AgAu₈Si₂ [No. 12]
functional: DFT-PBEsol
mean distance between the silicon site and the 12 closest atoms: 2.904 Å